Calculations on conduction electrons in chalcopyrite silver gallium disulfide [I-42d, No. 122] with PBEsol on HSE06 bands yield a density of states mass of all valleys at 300 K of 0.19 m_e, an effective density of states at 300 K of 0.21 ×10¹⁹ per cm³, a modelled Seebeck coefficient at 1e18 per cm3 at 300 K of -250 μV/K, a modelled highest power factor at 300 K of 5.4 μW/(cm K²), an electronic permittivity of 6.00 and a static permittivity of 9.0. Calculations on electrons in 3C-SiC [F-43m] with PBEsol on HSE06 bands (remark: The power factor isn't converged with the carriers' mesh of wavevectors) yield a density of states mass of all valleys at 300 K of 0.66 m_e, an effective density of states at 300 K of 1.3 ×10¹⁹ per cm³, a modelled Seebeck coefficient at 1e18 per cm3 at 300 K of -390 μV/K, a modelled highest power factor at 300 K of 140 μW/(cm K²), an electronic permittivity of 6.30 and a static permittivity of 9.6. Calculations on holes in thortveitite (Sc2Si2O7) [C2/m] with PBEsol on HSE06 bands (remark: At their thermal speed the carriers would travel less than 0.5 nm between collisions, so transport in bands, which the calculation assumes, doesn't hold) yield a density of states mass of all valleys at 300 K of 5.6 m_e, an effective density of states at 300 K of 33 ×10¹⁹ per cm³, a modelled Seebeck coefficient at 1e18 per cm3 at 300 K of 650 μV/K, a modelled highest power factor at 300 K of 3.3 μW/(cm K²), an electronic permittivity of 3.10 and a static permittivity of 10.2. Calculations on conduction electrons in MgCd3Te4 [P-43m, No. 215] with PBEsol on HSE06 bands + SOC yield a density of states mass of all valleys at 300 K of 0.13 m_e, an effective density of states at 300 K of 0.11 ×10¹⁹ per cm³, a modelled Seebeck coefficient at 1e18 per cm3 at 300 K of -220 μV/K, a modelled highest power factor at 300 K of 7.2 μW/(cm K²), an electronic permittivity of 6.50 and a static permittivity of 9.3. With PBEsol on HSE06 bands + SOC, we obtain for holes in MgZn7Se8 [F-43m] a density of states mass of all valleys at 300 K of 1.1 m_e, an effective density of states at 300 K of 2.9 ×10¹⁹ per cm³, a modelled Seebeck coefficient at 1e18 per cm3 at 300 K of 460 μV/K, a modelled highest power factor at 300 K of 8.8 μW/(cm K²), an electronic permittivity of 5.90 and a static permittivity of 9.0. Calculations on electrons in Ge2SeS [P21/m] with PBEsol on HSE06 bands + SOC yield a density of states mass of all valleys at 300 K of 2.2 m_e, an effective density of states at 300 K of 8.1 ×10¹⁹ per cm³, a modelled Seebeck coefficient at 1e18 per cm3 at 300 K of -560 μV/K, a modelled highest power factor at 300 K of 19 μW/(cm K²), an electronic permittivity of 11.9 and a static permittivity of 19.5. Calculations on electrons in Ca2SnO4 [Pbam] with PBEsol on HSE06 bands yield a density of states mass of all valleys at 300 K of 0.39 m_e, an effective density of states at 300 K of 0.60 ×10¹⁹ per cm³, a modelled Seebeck coefficient at 1e18 per cm3 at 300 K of -320 μV/K, a modelled highest power factor at 300 K of 3.4 μW/(cm K²), an electronic permittivity of 3.60 and a static permittivity of 12.7. Calculations on conduction electrons in InGaN2 [Pmc2_1, No. 26] with PBEsol on HSE06 bands yield a density of states mass of all valleys at 300 K of 0.14 m_e, an effective density of states at 300 K of 0.13 ×10¹⁹ per cm³, a modelled Seebeck coefficient at 1e18 per cm3 at 300 K of -210 μV/K, a modelled highest power factor at 300 K of 17 μW/(cm K²), an electronic permittivity of 6.20 and a static permittivity of 11.4. With PBEsol on HSE06 bands, we obtain for p-type carriers in α-gallium sesquioxide [R-3c, No. 167] (remark: The power factor isn't converged with the carriers' mesh of wavevectors) a density of states mass of all valleys at 300 K of 6.7 m_e, an effective density of states at 300 K of 43 ×10¹⁹ per cm³, a modelled Seebeck coefficient at 1e18 per cm3 at 300 K of 670 μV/K, a modelled highest power factor at 300 K of 20 μW/(cm K²), an electronic permittivity of 3.90 and a static permittivity of 14.5. With PBEsol on HSE06 bands + SOC, we obtain for conduction electrons in MgGeP2 (magnesium germanium diphosphide) [I-42d, No. 122] a density of states mass of all valleys at 300 K of 0.38 m_e, an effective density of states at 300 K of 0.60 ×10¹⁹ per cm³, a modelled Seebeck coefficient at 1e18 per cm3 at 300 K of -330 μV/K, a modelled highest power factor at 300 K of 13 μW/(cm K²), an electronic permittivity of 8.40 and a static permittivity of 10.8. With PBEsol on HSE06 bands + SOC, we obtain for electrons in chalcopyrite ZnSiAs2 [I-42d] (remark: The power factor isn't converged with the carriers' mesh of wavevectors) a density of states mass of all valleys at 300 K of 0.54 m_e, an effective density of states at 300 K of 1.0 ×10¹⁹ per cm³, a modelled Seebeck coefficient at 1e18 per cm3 at 300 K of -390 μV/K, a modelled highest power factor at 300 K of 33 μW/(cm K²), an electronic permittivity of 10.9 and a static permittivity of 12.5. Calculations on p-type carriers in luzonite-type Ga3AlAs4 with PBEsol on HSE06 bands + SOC yield a density of states mass of all valleys at 300 K of 0.67 m_e, an effective density of states at 300 K of 1.4 ×10¹⁹ per cm³, a modelled Seebeck coefficient at 1e18 per cm3 at 300 K of 390 μV/K, a modelled highest power factor at 300 K of 21 μW/(cm K²), an electronic permittivity of 10.4 and a static permittivity of 12.4. With PBEsol on HSE06 bands + SOC, we obtain for p-type carriers in B4 magnesium selenide (remark: The power factor isn't converged with the carriers' mesh of wavevectors) a density of states mass of all valleys at 300 K of 1.4 m_e, an effective density of states at 300 K of 4.1 ×10¹⁹ per cm³, a modelled Seebeck coefficient at 1e18 per cm3 at 300 K of 510 μV/K, a modelled highest power factor at 300 K of 4.4 μW/(cm K²), an electronic permittivity of 4.20 and a static permittivity of 6.8. Calculations on holes in 1T-ZrS2 [P-3m1] with PBEsol on HSE06 bands + SOC yield a density of states mass of all valleys at 300 K of 2.8 m_e, an effective density of states at 300 K of 12 ×10¹⁹ per cm³, a modelled Seebeck coefficient at 1e18 per cm3 at 300 K of 540 μV/K, a modelled highest power factor at 300 K of 8.0 μW/(cm K²), an electronic permittivity of 8.20 and a static permittivity of 37.3. Calculations on p-type carriers in Ga3AlP4 [P-43m, No. 215] with PBEsol on HSE06 bands + SOC yield a density of states mass of all valleys at 300 K of 1.0 m_e, an effective density of states at 300 K of 2.6 ×10¹⁹ per cm³, a modelled Seebeck coefficient at 1e18 per cm3 at 300 K of 460 μV/K, a modelled highest power factor at 300 K of 27 μW/(cm K²), an electronic permittivity of 8.70 and a static permittivity of 10.8. Calculations on conduction electrons in zinc-blende cadmium(II) selenide with PBEsol on HSE06 bands yield a density of states mass of all valleys at 300 K of 0.11 m_e, an effective density of states at 300 K of 0.095 ×10¹⁹ per cm³, a modelled Seebeck coefficient at 1e18 per cm3 at 300 K of -200 μV/K, a modelled highest power factor at 300 K of 6.4 μW/(cm K²), an electronic permittivity of 6.40 and a static permittivity of 9.9. Calculations on conduction electrons in orthorhombic magnesium silicon nitride [Pna2_1, No. 33] with PBEsol on HSE06 bands yield a density of states mass of all valleys at 300 K of 0.36 m_e, an effective density of states at 300 K of 0.55 ×10¹⁹ per cm³, a modelled Seebeck coefficient at 1e18 per cm3 at 300 K of -320 μV/K, a modelled highest power factor at 300 K of 8.5 μW/(cm K²), an electronic permittivity of 3.90 and a static permittivity of 8.3. Calculations on conduction electrons in cubic diamond (carbon) with PBEsol on HSE06 bands (remark: The power factor isn't converged with the carriers' mesh of wavevectors) yield a density of states mass of all valleys at 300 K of 1.6 m_e, an effective density of states at 300 K of 5.1 ×10¹⁹ per cm³, a modelled Seebeck coefficient at 1e18 per cm3 at 300 K of -490 μV/K, a modelled highest power factor at 300 K of 500 μW/(cm K²), an electronic permittivity of 5.30 and a static permittivity of 5.3. With PBEsol on HSE06 bands + SOC, we obtain for p-type carriers in 2H-stannic sulfide a density of states mass of all valleys at 300 K of 6.5 m_e, an effective density of states at 300 K of 42 ×10¹⁹ per cm³, a modelled Seebeck coefficient at 1e18 per cm3 at 300 K of 660 μV/K, a modelled highest power factor at 300 K of 8.4 μW/(cm K²), an electronic permittivity of 6.70 and a static permittivity of 13.7. Calculations on holes in pyrite-type SnO2 [Pa-3] with PBEsol on HSE06 bands (remark: At their thermal speed the carriers would travel less than 0.5 nm between collisions, so transport in bands, which the calculation assumes, doesn't hold) yield a density of states mass of all valleys at 300 K of 14 m_e, an effective density of states at 300 K of 130 ×10¹⁹ per cm³, a modelled Seebeck coefficient at 1e18 per cm3 at 300 K of 760 μV/K, a modelled highest power factor at 300 K of 9.8 μW/(cm K²), an electronic permittivity of 4.70 and a static permittivity of 24.8. With PBEsol on HSE06 bands + SOC, we obtain for conduction electrons in CdAs2 (cadmium diarsenide) [I4_122, No. 98] a density of states mass of all valleys at 300 K of 0.29 m_e, an effective density of states at 300 K of 0.40 ×10¹⁹ per cm³, a modelled Seebeck coefficient at 1e18 per cm3 at 300 K of -340 μV/K, a modelled highest power factor at 300 K of 17 μW/(cm K²), an electronic permittivity of 13.2 and a static permittivity of 19.3. Calculations on holes in zinc-blende BP [F-43m] with PBEsol on HSE06 bands + SOC yield a density of states mass of all valleys at 300 K of 0.92 m_e, an effective density of states at 300 K of 2.2 ×10¹⁹ per cm³, a modelled Seebeck coefficient at 1e18 per cm3 at 300 K of 440 μV/K, a modelled highest power factor at 300 K of 120 μW/(cm K²), an electronic permittivity of 8.30 and a static permittivity of 8.4. With PBEsol on HSE06 bands + SOC, we obtain for conduction electrons in Zn2TeSe [P-4m2, No. 115] a density of states mass of all valleys at 300 K of 0.14 m_e, an effective density of states at 300 K of 0.13 ×10¹⁹ per cm³, a modelled Seebeck coefficient at 1e18 per cm3 at 300 K of -220 μV/K, a modelled highest power factor at 300 K of 7.0 μW/(cm K²), an electronic permittivity of 6.90 and a static permittivity of 9.7. Calculations on holes in zinc-blende InP [F-43m] with PBEsol on HSE06 bands + SOC yield a density of states mass of all valleys at 300 K of 0.92 m_e, an effective density of states at 300 K of 2.2 ×10¹⁹ per cm³, a modelled Seebeck coefficient at 1e18 per cm3 at 300 K of 450 μV/K, a modelled highest power factor at 300 K of 24 μW/(cm K²), an electronic permittivity of 9.40 and a static permittivity of 12.3.